Q: What does transition-state theory on optB88-vdW//r²SCAN+rVV10 (no better than guessing on published processes) give for the initial uptake of bis(ethylbenzene)molybdenum after the inhibitor pyridine (100 Pa; a full layer wherever it stays) on bare TiN(100) versus amorphous Al2O3 with 7.2 OH per nm² (precursor at 10 Pa) (remark: r2SCAN+rVV10 missed its lab check on sticking probabilities; first steps on ideal surfaces, not a film's selectivity; one patch of a glass that a learned potential made; the limits are for a further step that takes 1 s or no time; the slab has a lower form; this approach missed its lab check on selectivity; uptake on Al2O3 may be too low; uptake on TiN(100) is rough)?
A: The lower-bound log₁₀ uptake-rate ratio, TiN(100)/Al2O3, at 150 °C is -26.2, the lower-bound log₁₀ uptake-rate ratio, TiN(100)/Al2O3, at 250 °C is -15.7, the lower-bound log₁₀ uptake-rate ratio, TiN(100)/Al2O3, at 350 °C is -13.1, the upper estimate of the log10 relative uptake rate, TiN (100) versus Al2O3, at 150 °C is -19.1, the upper estimate of the log10 relative uptake rate, TiN (100) versus Al2O3, at 250 °C is -12.9 and the upper estimate of the log10 relative uptake rate, TiN (100) versus Al2O3, at 350 °C is -8.5.